{"formula": "V_Si + 2 H near the Si2N2O/Si(001) interface", "case": "3.5 Å into the Si from interface 1", "xc": "hybrid DFT (HSE06)", "remark": "one site in one model; one charge is only metastable; includes a wider rearrangement of the stack; a broken-symmetry spin state; this method missed its lab check", "thermodynamic charge-state transition energy (0/-1) from the top of the silicon valence band [eV]": 1.14}
{"formula": "Si-Si + 2Cl complex at a regular bond near the nitrided SiO2/Si(001) interface", "case": "1.2 Å into the Si from interface 1", "xc": "DFT (r2SCAN)", "remark": "one site in one model; one charge is only metastable; the passivant doesn't stay bonded at the defect; the defect moves or rebonds away from this site; the same calculation in HSE06 missed its lab check", "thermodynamic charge-state transition energy (0/-2) from the top of the silicon valence band [eV]": 0.79}
{"formula": "V_Si–H complex near the interface of Si4O5N2 on Si(001)", "case": "1.0 Å into the Si from interface 1", "xc": "TASK", "remark": "one site in one model; the defect moves or rebonds away from this site; the same calculation in HSE06 missed its lab check", "thermodynamic charge-state transition energy (0/-1) from the top of the silicon valence band [eV]": 0.82}
{"formula": "a Si dangling bond (backed by three Si) with added O near the interface of HfSiO4 on Si(001)", "case": "0.6 Å into the Si from interface 2, the lower (001) face of Si against HfSiO4", "xc": "HISS", "remark": "one site in one model; one charge is only metastable; a lower structure may be missing; the passivant also bonds to other atoms; the defect moves or rebonds away from this site; includes a wider rearrangement of the stack; the same calculation in HSE06 missed its lab check", "thermodynamic charge-state transition energy (0/-1) from the top of the silicon valence band [eV]": -0.27}